RPBE on rescaled PBEsol geometries predicts that a (4-1-30) slab of Co (space group P6_3/mmc) (unreconstructed, terrace ending in a close pair of planes, vicinal to (10-10), lowest-energy edge termination in PBEsol, whose least coordinated atom is Co with 7 neighbours) (remark: not checked against measurements) has a WF of 4.33 eV. When Co (phase not stated) is measured, the work function is 5 eV (typical literature value).